Relaxed structures from a DFT study of interstitial Ni at the P core of the Lomer edge dislocation in GaP (F-43m)

They can include metastable forms and reference structures, such as a clean host or a free molecule. Learned potentials proposed many of the starting structures, and made any amorphous part.

The defect in the dipole's cell (Ga280NiP280), relaxed in r2SCAN:
561
Lattice="19.1433 -19.3605 -1.9294 19.1434 19.3605 1.9258 0 0 15.4207" pbc="T T T"
Ga 19.19 -17.277 0.015
P 17.376 -15.855 0.015
P 21.2 -15.904 0.006
Ga 19.66 -11.764 0.009
Ga 23.496 -11.801 0.001
Ga 15.908 -11.666 0.007
Ga 12.145 -11.506 0.004
P 25.493 -10.456 -0.002
P 21.596 -10.384 0.003
P 10.206 -10.254 0.002
P 14.076 -10.259 0.004
P 17.82 -10.334 0.005
Ga 8.292 -6.413 0.002
Ga 12.117 -6.413 0.002
Ga 15.869 -6.31 0.002
Ga 19.588 -6.222 0.001
Ga 23.443 -6.211 -0.002
Ga 27.366 -6.137 -0.002
Ga 31.31 -6.138 -0.006
P 10.204 -5.159 0.001
P 6.457 -5.022 0.001
P 13.953 -5.024 0.002
P 17.654 -4.84 0
P 21.464 -4.828 -0.001
P 25.347 -4.774 -0.004
P 33.338 -4.784 0.01
P 29.334 -4.671 -0.004
Ga 8.997 -1.189 0.001
Ga 11.418 -1.19 0
Ga 5.329 -0.789 0
Ga 15.088 -0.79 -0.001
Ga 1.479 -0.707 0
Ga 18.944 -0.714 -0.001
Ga 22.829 -0.67 -0.002
Ga 26.781 -0.576 -0.003
Ga 31.932 -0.575 -0.004
Ga 35.929 -0.613 0.01
P 18.792 -18.639 1.929
Ga 17.585 -14.501 1.942
Ga 21.403 -14.544 1.933
P 23.41 -13.197 1.928
P 19.545 -13.135 1.935
P 15.837 -12.99 1.937
Ga 10.206 -8.964 1.931
Ga 14.066 -8.967 1.932
Ga 17.821 -8.996 1.932
Ga 21.596 -8.997 1.93
Ga 25.481 -9.027 1.925
P 8.271 -7.704 1.929
P 12.139 -7.703 1.93
P 15.945 -7.624 1.931
P 19.687 -7.59 1.929
P 23.528 -7.613 1.927
P 27.413 -7.57 1.924
Ga 10.206 -3.88 1.929
Ga 6.576 -3.714 1.929
Ga 13.836 -3.715 1.929
Ga 17.463 -3.483 1.927
Ga 21.282 -3.453 1.926
Ga 25.22 -3.374 1.922
Ga 33.488 -3.356 1.923
Ga 29.352 -3.222 1.916
P 8.45 -2.426 1.928
P 11.962 -2.428 1.929
P 4.918 -2.126 1.928
P 15.495 -2.128 1.927
P 19.283 -2.065 1.926
P 23.142 -2.033 1.924
P 35.567 -2.015 1.915
P 27.151 -1.929 1.922
P 31.558 -1.922 1.925
Ga 7.862 1.832 1.928
Ga 12.556 1.831 1.927
Ga 3.892 2.016 1.93
Ga 16.53 2.012 1.926
Ga 20.389 2.059 1.925
Ga 24.176 2.118 1.924
Ga 34.536 2.133 1.947
Ga 27.706 2.572 1.922
Ga 31.008 2.58 1.931
P 10.209 2.984 1.926
P 5.994 3.333 1.928
P 14.426 3.329 1.926
P 18.375 3.44 1.925
P 22.194 3.491 1.925
P 25.761 3.768 1.924
P 32.949 3.78 1.938
P 29.353 4.121 1.926
Ga 8.269 7.413 1.927
Ga 12.146 7.412 1.925
Ga 16.066 7.553 1.925
Ga 19.903 7.588 1.925
Ga 23.649 7.692 1.925
Ga 27.413 7.853 1.924
P 10.207 8.878 1.925
P 14.066 8.9 1.924
P 17.965 8.971 1.925
P 21.737 9.026 1.925
P 25.481 9.099 1.925
Ga 16.107 13.145 1.924
Ga 19.957 13.148 1.922
Ga 23.682 13.054 1.926
P 18.074 14.542 1.923
P 21.896 14.524 1.926
Ga 27.377 -6.128 3.846
Ga 31.325 -6.125 3.845
P 25.354 -4.772 3.85
P 33.351 -4.767 3.846
P 29.35 -4.658 3.841
Ga 26.782 -0.575 3.849
Ga 19.17 -17.298 3.859
P 17.363 -15.867 3.868
P 21.186 -15.915 3.856
Ga 19.654 -11.771 3.863
Ga 23.494 -11.801 3.853
Ga 15.907 -11.668 3.864
Ga 12.146 -11.508 3.863
P 25.492 -10.458 3.85
P 21.592 -10.388 3.857
P 10.207 -10.255 3.86
P 14.075 -10.26 3.86
P 17.819 -10.335 3.86
Ga 8.294 -6.413 3.857
Ga 12.117 -6.413 3.857
Ga 15.869 -6.309 3.857
Ga 19.59 -6.22 3.856
Ga 23.448 -6.208 3.853
P 10.205 -5.159 3.856
P 6.459 -5.022 3.856
P 13.953 -5.023 3.857
P 17.655 -4.839 3.855
P 21.467 -4.827 3.854
Ga 8.996 -1.188 3.856
Ga 11.417 -1.189 3.856
Ga 5.324 -0.789 3.856
Ga 15.088 -0.79 3.854
Ga 1.469 -0.71 3.857
Ga 18.944 -0.714 3.854
Ga 22.829 -0.67 3.852
Ga 35.874 -0.663 3.853
Ga 31.926 -0.573 3.853
P 7.426 0.516 3.855
P 12.988 0.515 3.854
P 3.52 0.669 3.857
P 16.894 0.666 3.853
P 20.77 0.712 3.853
P 24.656 0.784 3.852
P 34.048 0.791 3.87
P 28.233 1.293 3.852
P 30.474 1.295 3.855
Ga 10.208 4.449 3.854
Ga 6.153 4.715 3.856
Ga 14.265 4.712 3.853
Ga 18.163 4.807 3.853
Ga 21.975 4.853 3.852
Ga 25.659 5.093 3.851
Ga 33.043 5.098 3.866
Ga 29.35 5.369 3.854
P 8.249 5.968 3.854
P 12.168 5.967 3.852
P 16.153 6.157 3.852
P 20.015 6.221 3.853
P 23.721 6.366 3.852
P 27.417 6.572 3.854
P 31.282 6.574 3.86
Ga 10.204 10.322 3.852
Ga 14.073 10.332 3.851
Ga 17.96 10.362 3.852
Ga 21.732 10.368 3.851
Ga 25.488 10.393 3.853
P 16.026 11.745 3.853
P 23.609 11.737 3.853
P 12.137 11.791 3.852
P 19.864 11.775 3.85
Ga 18.272 15.916 3.854
Ga 22.092 15.881 3.854
P 20.275 17.301 3.853
P 18.79 -18.639 5.787
Ga 17.578 -14.513 5.799
Ga 21.405 -14.541 5.777
P 23.412 -13.196 5.778
P 19.541 -13.141 5.789
P 15.835 -12.996 5.791
Ga 10.206 -8.963 5.786
Ga 14.066 -8.966 5.787
Ga 17.822 -8.995 5.786
Ga 21.596 -8.997 5.782
Ga 25.481 -9.028 5.775
P 8.271 -7.703 5.785
P 12.139 -7.703 5.785
P 15.945 -7.624 5.785
P 19.688 -7.589 5.783
P 23.529 -7.613 5.779
P 27.413 -7.571 5.77
Ga 10.206 -3.879 5.784
Ga 6.576 -3.714 5.784
Ga 13.836 -3.715 5.784
Ga 17.462 -3.482 5.783
Ga 21.282 -3.452 5.781
Ga 25.22 -3.374 5.778
Ga 33.482 -3.372 5.778
Ga 29.346 -3.229 5.769
P 8.45 -2.426 5.783
P 11.962 -2.427 5.784
P 4.917 -2.126 5.784
P 15.494 -2.127 5.782
P 19.282 -2.065 5.781
P 23.142 -2.033 5.779
P 35.559 -2.029 5.779
P 27.149 -1.93 5.776
P 31.546 -1.933 5.77
Ga 7.858 1.832 5.782
Ga 12.555 1.831 5.781
Ga 3.885 2.015 5.784
Ga 16.529 2.012 5.781
Ga 20.388 2.059 5.78
Ga 24.173 2.119 5.779
Ga 34.525 2.117 5.804
Ga 27.699 2.575 5.779
Ga 31.001 2.577 5.781
P 10.208 2.983 5.781
P 5.99 3.331 5.782
P 14.425 3.328 5.78
P 18.374 3.439 5.78
P 22.192 3.492 5.78
P 25.756 3.771 5.78
P 32.944 3.771 5.792
P 29.349 4.121 5.781
Ga 8.269 7.413 5.78
Ga 12.147 7.413 5.779
Ga 16.067 7.554 5.779
Ga 19.903 7.589 5.78
Ga 23.648 7.692 5.78
Ga 27.411 7.855 5.782
P 10.208 8.879 5.779
P 14.067 8.901 5.778
P 17.965 8.972 5.78
P 21.736 9.027 5.779
P 25.48 9.101 5.782
Ga 19.965 13.142 5.78
Ga 23.686 13.052 5.782
Ga 16.11 13.153 5.779
P 18.089 14.537 5.779
P 21.9 14.523 5.782
Ga 19.201 -17.268 7.697
P 17.361 -15.879 7.728
P 21.207 -15.899 7.703
Ga 19.658 -11.769 7.711
Ga 23.495 -11.802 7.706
Ga 15.907 -11.668 7.716
Ga 12.146 -11.506 7.715
P 25.492 -10.458 7.703
P 21.594 -10.386 7.709
P 10.207 -10.255 7.713
P 14.076 -10.259 7.714
P 17.82 -10.336 7.713
Ga 8.293 -6.413 7.712
Ga 12.117 -6.413 7.712
Ga 15.869 -6.309 7.712
Ga 19.589 -6.221 7.71
Ga 23.444 -6.21 7.706
Ga 27.367 -6.141 7.695
Ga 31.322 -6.129 7.7
P 10.205 -5.159 7.712
P 6.458 -5.022 7.711
P 13.953 -5.023 7.711
P 17.655 -4.839 7.71
P 21.465 -4.828 7.708
P 25.349 -4.775 7.704
P 33.346 -4.764 7.712
P 29.334 -4.68 7.683
Ga 8.996 -1.188 7.711
Ga 11.417 -1.189 7.711
Ga 5.324 -0.789 7.712
Ga 15.088 -0.79 7.71
Ga 1.468 -0.71 7.714
Ga 18.943 -0.714 7.709
Ga 22.827 -0.67 7.707
Ga 35.871 -0.671 7.712
Ga 26.776 -0.576 7.702
Ga 31.9 -0.582 7.694
P 7.426 0.516 7.711
P 12.988 0.515 7.709
P 3.52 0.669 7.713
P 16.894 0.666 7.708
P 20.768 0.712 7.708
P 24.654 0.784 7.706
P 34.034 0.773 7.731
P 28.226 1.294 7.707
P 30.466 1.294 7.707
Ga 10.209 4.449 7.707
Ga 6.153 4.715 7.708
Ga 14.265 4.712 7.707
Ga 18.163 4.807 7.707
Ga 21.975 4.853 7.707
Ga 25.658 5.094 7.707
Ga 33.046 5.085 7.725
Ga 29.351 5.367 7.71
P 8.249 5.967 7.706
P 12.169 5.967 7.706
P 16.153 6.157 7.707
P 20.016 6.22 7.707
P 23.72 6.368 7.708
P 27.417 6.572 7.71
P 31.287 6.567 7.716
Ga 10.208 10.325 7.704
Ga 14.075 10.334 7.704
Ga 17.96 10.363 7.708
Ga 21.734 10.366 7.708
Ga 25.489 10.394 7.71
P 16.027 11.749 7.707
P 23.61 11.737 7.709
P 12.142 11.796 7.701
P 19.867 11.773 7.709
Ga 18.273 15.911 7.709
Ga 22.092 15.88 7.71
P 20.273 17.3 7.711
P 18.88 -18.589 9.628
Ga 17.593 -14.5 9.642
Ga 21.409 -14.54 9.636
P 23.416 -13.194 9.635
P 19.551 -13.133 9.639
P 15.84 -12.994 9.643
Ga 10.206 -8.963 9.64
Ga 14.066 -8.966 9.641
Ga 17.821 -8.996 9.64
Ga 21.595 -8.998 9.636
Ga 25.478 -9.03 9.631
P 8.271 -7.703 9.64
P 12.139 -7.703 9.64
P 15.945 -7.625 9.64
P 19.687 -7.59 9.638
P 23.527 -7.614 9.634
P 27.409 -7.574 9.625
Ga 10.205 -3.88 9.639
Ga 6.576 -3.714 9.639
Ga 13.836 -3.716 9.639
Ga 17.461 -3.483 9.638
Ga 21.279 -3.453 9.636
Ga 25.21 -3.377 9.632
Ga 33.469 -3.36 9.649
Ga 29.308 -3.257 9.601
P 8.45 -2.426 9.639
P 11.962 -2.429 9.638
P 4.918 -2.126 9.64
P 15.494 -2.127 9.637
P 19.281 -2.065 9.637
P 23.137 -2.034 9.634
P 31.478 -1.981 9.578
P 27.137 -1.934 9.628
Ga 7.864 1.833 9.637
Ga 12.556 1.831 9.637
Ga 3.896 2.018 9.637
Ga 16.529 2.012 9.636
Ga 20.388 2.059 9.635
Ga 24.173 2.119 9.634
Ga 27.698 2.576 9.635
Ga 31.002 2.571 9.633
P 10.21 2.984 9.636
P 5.997 3.334 9.637
P 14.426 3.329 9.636
P 18.374 3.44 9.635
P 22.192 3.492 9.635
P 25.755 3.772 9.635
P 29.352 4.118 9.637
Ga 8.268 7.412 9.632
Ga 12.147 7.411 9.632
Ga 16.067 7.552 9.634
Ga 19.904 7.588 9.635
Ga 23.649 7.692 9.637
Ga 27.412 7.854 9.639
P 10.206 8.875 9.628
P 14.067 8.899 9.63
P 17.966 8.97 9.633
P 21.737 9.026 9.637
P 25.48 9.1 9.638
Ga 19.963 13.142 9.637
Ga 23.685 13.053 9.637
Ga 16.106 13.155 9.634
P 18.087 14.537 9.637
P 21.899 14.522 9.638
P 35.561 -2.009 9.653
Ga 34.516 2.082 9.68
P 32.951 3.757 9.655
Ga 31.299 -6.161 11.543
P 33.318 -4.819 11.535
P 29.329 -4.682 11.537
Ga 31.692 -0.693 11.521
Ga 36 -0.591 11.539
P 12.13 11.777 11.546
Ga 19.21 -17.267 11.574
P 21.216 -15.899 11.569
P 17.405 -15.834 11.585
Ga 19.659 -11.767 11.568
Ga 23.496 -11.801 11.564
Ga 15.909 -11.669 11.57
Ga 12.147 -11.506 11.569
P 25.493 -10.457 11.562
P 21.595 -10.385 11.565
P 10.207 -10.254 11.568
P 14.077 -10.26 11.569
P 17.821 -10.335 11.568
Ga 8.291 -6.412 11.567
Ga 12.116 -6.413 11.567
Ga 15.868 -6.31 11.567
Ga 19.587 -6.222 11.565
Ga 23.441 -6.212 11.562
Ga 27.36 -6.143 11.553
P 10.204 -5.159 11.567
P 6.455 -5.022 11.567
P 13.952 -5.024 11.567
P 17.653 -4.84 11.566
P 21.462 -4.828 11.564
P 25.344 -4.775 11.559
Ga 9.001 -1.189 11.566
Ga 11.42 -1.191 11.566
Ga 5.34 -0.789 11.567
Ga 15.088 -0.79 11.565
Ga 1.504 -0.708 11.569
Ga 18.943 -0.714 11.564
Ga 22.825 -0.67 11.561
Ga 26.775 -0.578 11.556
P 7.437 0.518 11.566
P 12.988 0.515 11.565
P 3.546 0.673 11.568
P 16.894 0.666 11.564
P 20.768 0.713 11.563
P 24.654 0.783 11.561
P 28.225 1.293 11.56
P 30.467 1.293 11.562
Ga 10.21 4.45 11.563
Ga 6.157 4.717 11.564
Ga 14.265 4.712 11.563
Ga 18.163 4.807 11.563
Ga 21.976 4.852 11.563
Ga 25.66 5.092 11.564
Ga 33.047 5.092 11.575
Ga 29.355 5.365 11.565
P 8.252 5.97 11.562
P 12.169 5.968 11.562
P 16.153 6.157 11.562
P 20.016 6.22 11.563
P 23.723 6.366 11.564
P 27.421 6.569 11.565
P 31.287 6.571 11.567
Ga 10.199 10.314 11.554
Ga 14.072 10.327 11.557
Ga 17.961 10.359 11.56
Ga 21.732 10.368 11.565
Ga 25.488 10.395 11.565
P 16.026 11.739 11.555
P 23.608 11.738 11.565
P 19.863 11.774 11.566
Ga 18.264 15.918 11.562
Ga 22.09 15.881 11.565
P 20.273 17.302 11.57
P 34.1 0.765 11.662
Ni 33.489 -1.185 12.937
P 18.83 -18.606 13.507
Ga 17.601 -14.487 13.513
Ga 21.411 -14.538 13.499
P 23.417 -13.193 13.494
P 19.557 -13.126 13.503
P 15.841 -12.99 13.501
Ga 10.206 -8.963 13.495
Ga 14.066 -8.967 13.496
Ga 17.821 -8.996 13.496
Ga 21.595 -8.998 13.494
Ga 25.48 -9.028 13.49
P 8.271 -7.703 13.495
P 12.139 -7.703 13.495
P 15.945 -7.625 13.495
P 19.687 -7.59 13.494
P 23.527 -7.614 13.491
P 27.411 -7.569 13.488
Ga 10.203 -3.88 13.494
Ga 6.572 -3.713 13.495
Ga 13.835 -3.717 13.495
Ga 17.46 -3.483 13.493
Ga 21.275 -3.454 13.491
Ga 33.352 -3.479 13.475
Ga 25.2 -3.378 13.488
Ga 29.266 -3.277 13.471
P 8.448 -2.426 13.494
P 11.961 -2.43 13.495
P 4.913 -2.125 13.493
P 15.493 -2.128 13.493
P 19.278 -2.065 13.492
P 23.132 -2.033 13.49
P 31.432 -1.97 13.549
P 27.122 -1.933 13.486
P 35.603 -1.895 13.47
Ga 7.869 1.834 13.494
Ga 12.557 1.831 13.492
Ga 3.904 2.019 13.496
Ga 16.53 2.012 13.491
Ga 20.39 2.059 13.491
Ga 24.178 2.118 13.49
Ga 34.587 2.152 13.517
Ga 27.71 2.574 13.492
Ga 31.025 2.563 13.498
P 10.212 2.985 13.492
P 6.003 3.335 13.494
P 14.427 3.329 13.491
P 18.376 3.44 13.491
P 22.196 3.491 13.491
P 25.764 3.768 13.491
P 32.963 3.77 13.501
P 29.369 4.11 13.488
Ga 8.269 7.413 13.491
Ga 12.146 7.412 13.489
Ga 16.066 7.553 13.49
Ga 19.903 7.588 13.491
Ga 23.649 7.692 13.491
Ga 27.413 7.854 13.492
P 10.206 8.878 13.488
P 14.066 8.9 13.488
P 17.965 8.97 13.49
P 21.737 9.026 13.492
P 25.481 9.1 13.492
Ga 16.102 13.134 13.483
Ga 19.955 13.147 13.494
Ga 23.681 13.055 13.493
P 18.069 14.537 13.487
P 21.893 14.524 13.494
P 7.43 0.517 15.42
P 12.988 0.515 15.42
P 3.53 0.672 15.421
P 16.894 0.666 15.419
P 20.769 0.712 15.418
P 24.657 0.784 15.417
P 34.074 0.808 15.435
P 28.242 1.288 15.417
P 30.485 1.296 15.426
Ga 10.21 4.45 15.42
Ga 6.158 4.717 15.422
Ga 14.265 4.712 15.419
Ga 18.163 4.806 15.418
Ga 21.977 4.852 15.418
Ga 25.661 5.092 15.418
Ga 33.048 5.096 15.426
Ga 29.357 5.363 15.415
P 8.252 5.97 15.42
P 12.169 5.968 15.418
P 16.153 6.157 15.418
P 20.017 6.22 15.418
P 23.723 6.365 15.418
P 27.422 6.568 15.417
P 31.287 6.573 15.423
Ga 10.201 10.319 15.417
Ga 14.07 10.329 15.416
Ga 17.96 10.36 15.418
Ga 21.731 10.367 15.419
Ga 25.488 10.394 15.419
P 16.024 11.742 15.417
P 23.608 11.737 15.419
P 12.133 11.787 15.415
P 19.863 11.773 15.419
Ga 18.232 15.916 15.411
Ga 22.08 15.885 15.421
P 20.256 17.304 15.419
